Computed values

compound & space group & case & method & cell parameter a [Å] & lattice parameter c [Å] & avg. dopant–NN distance (6 neighbors) [Å] & volume change per atom [%] \\
\hline
AcHBrI & R3m, no. 160 & chlorine incorporated on the bromine sublattice (ClBr), substituted fraction x = 1/7 & rev-vdW-DF2 & 4.316 & 22.13 & 3.047 & -0.633 \\